DFT results

B4SbAsP2 in Pm, #6 by PBEsol (remark: doubtful: the gap is so narrow that the bands may be inverted) -> CBM effective mass 0.31 m₀
HfSnO4 in P-3m1, #164 by rev-vdW-DF2 -> CBM effective mass 0.45 m₀
neon in Im-3m, #229, at 2 GPa by r2SCAN+D3(BJ) -> CBM effective mass 0.72 m₀; vs experimental value: Ne (solid, Fm-3m) at ambient pressure: electron mass 0.5 m_e (from Wannier series of Xe impurity, impurity exciton spectra)
ordered Zn0.5Hg0.5S in P2_1/m, #11, on the lattice of CdHgS2 by HLE16 -> CBM effective mass 0.33 m₀
C12F8N4S2 in C2/m by r2SCAN+D3(BJ) (remark: doubtful) -> CBM effective mass 2.02 m₀
antimony oxybromide in P4/nmm, #129, +1.5% biaxial strain in the (001) plane by r2SCAN+rVV10 -> CBM effective mass 0.36 m₀
CaMgOS in P6_3mc, #186 by r2SCAN -> CBM effective mass 0.35 m₀
indium monoselenide, 2D form, -0.8% uniaxial strain along a shortest lattice vector by vdW-DF-C09 -> CBM effective mass 0.19 m₀
CsAgS3 in C2/c, #15, -1% biaxial strain in the (001) plane by PBEsol -> CBM effective mass 0.40 m₀
calcium pyrosulfate in P-1, #2 by PBEsol -> CBM effective mass 0.69 m₀
K2BaMnV2O8 in P-3m1, #164, +2% biaxial strain in the (11-20) plane, other dimensions held by r2SCAN (remark: doubtful: the result may have an error that comes from the set-up or the analysis) -> CBM effective mass 1.95 m₀
C3Cl3N3 in C2/c, #15, at 2 GPa by r2SCAN+D4 -> CBM effective mass 2.18 m₀
ZnGaF5 in Immm, #71 by PBEsol -> CBM effective mass 0.42 m₀
InGa2AlSb4 in I-4, #82 by SCAN -> CBM effective mass 0.02 m₀
beta-oxygen in R-3m, #166 by HSEsol -> CBM effective mass 2.63 m₀
C4H8N3O4P in P1, #1 by TASK (remark: doubtful) -> CBM effective mass 6.17 m₀
Li3AsS3Te in R3m, #160 by PBEsol -> CBM effective mass 0.66 m₀
InGa2Al3P6 in R3, #146 by PBEsol -> CBM effective mass 0.30 m₀
KMg4PAs2 in P4/mmm, #123, at 3 GPa by HSE06 (remark: doubtful) -> CBM effective mass 0.38 m₀
AsOF in Cc, #9, at 4 GPa by HSE06+D3 -> CBM effective mass 0.74 m₀
Mg4SnSiO8 in P3m1, #156 by PBEsol -> CBM effective mass 0.41 m₀
Ba2ZnO3 in Immm, #71 by r2SCAN -> CBM effective mass 0.61 m₀
BaCa2ZnSnSiO8 in P3, #143 by PBEsol -> CBM effective mass 0.44 m₀
NaHgSe in C2/m, #12, -1% uniaxial strain along [001] by PBEsol (remark: doubtful) -> CBM effective mass 0.21 m₀